Mg$_{24}$Zn$_{4}$CrV$_{3}$O$_{32}$ (No. 123)
functional: r2SCAN+U
volume per atom: 9.5 Å³/atom

In$_{2}$ZrSe$_{2}$ (No. 164)
functional: r2SCAN+rVV10
volume per atom: 25.5 Å³/atom

LiAgTe (F-43m)
functional: HSEsol
volume per atom: 23.1 Å³/atom

Ba$_{3}$TaF$_{11}$ (No. 63)
functional: r2SCAN+rVV10
volume per atom: 14.4 Å³/atom